Simulation summary

[HSE06] BaMgInGa3 [P3m1] (remark: doubtful: it includes the strain energy of another functional's geometry): energy of mixing from BaMgGa4 and BaMgIn4 in the P6/mmm structure = 22.16 meV/atom
[LDA] Mg4PdAu2, (0001) film, about 15 Å thick (on the ordered crystal's own axes), with Al for the outermost Mg: density of states within about 0.2 eV of the Fermi level = 0.306 states/eV per atom
[r2SCAN] V2AlC MAX phase [P63/mmc], Mg substituting for V, 1 in 16: density of states within about 0.4 eV of the Fermi level = 0.508 states/eV per atom
[r2SCAN] FeIr4ZnGa2 [P4/mmm], neutral Ir-on-Ga antisite (site 1 of 2), 32-atom cell: density of states within about 0.4 eV of the Fermi level = 0.316 states/eV per atom, spin polarisation near the Fermi level = 13.49 %, net spin moment of the cell = 16.54 μB, largest spin moment on one atom = 3.439 μB
[r²SCAN+D3(BJ)-ATM] AgBi2F8 [C2/m] (remark: doubtful: the average over energy may be far from the value at the Fermi level itself, and can even change the other way): density of states within about 0.4 eV of the Fermi level = 0.316 states/eV per atom
[r2SCAN] ZrMoS2Te2 [P3m1]: density of states within about 0.4 eV of the Fermi level = 0.355 states/eV per atom
[MS1] Ba3Sn2O7 [I4/mmm], Bi substituting for Sn, 1 in 4 (remark: doubtful: it includes the strain energy of another functional's geometry): substitution energy = 2.79 eV
[rev-vdW-DF2] ordered ZrI2Br0.25Cl0.75 [Cm]: energy of formation = -1.48 eV per atom
[r2SCAN] Ti2Cu [Fmmm]: density of states within about 0.4 eV of the Fermi level = 0.655 states/eV per atom
[LDA+U] normal spinel MgAl2O4, Cu_Al, 1 in 16: net spin moment of the cell = 2 μB, largest spin moment on one atom = 0.894 μB
[PET-OMAD-S (machine-learned potential)] Sr3Al2Ge4 [C2/m], Tl_Al, 1 in 6: substitution energy = 0.84 eV
[r2SCAN] Cs2BaI4 [C2/m]: lattice constant a = 15.37 Å, lattice constant b = 5.151 Å, lattice constant c = 10.52 Å, density = 4.047 g/cm³, mean distance to the nearest neighbour = 3.578 Å, β of the conventional cell = 116.2 ° [experiment: Cs2BaI4 (phase not stated): density 4.5 g/cm³ (Eu-doped)]
[AM05] Y3Cu3Al2In [Amm2]: density of states within about 0.4 eV of the Fermi level = 0.543 states/eV per atom
[LDA] TaCo4Ag [F-43m], Au_Ag, 1 in 4: density of states within about 0.4 eV of the Fermi level = 1.387 states/eV per atom, spin polarisation near the Fermi level = -38.33 %, net spin moment of the cell = 8.881 μB, largest spin moment on one atom = 0.637 μB
[PBEsol+DMFT] Mn3N2 [R-3c]: largest lasting moment of a d shell in the paramagnet = 4.119 μB, largest instantaneous moment of a d shell = 4.234 μB
[r2SCAN] LaYSeS [R3m], In_Y, 1 in 7: density of states within about 0.4 eV of the Fermi level = 0.436 states/eV per atom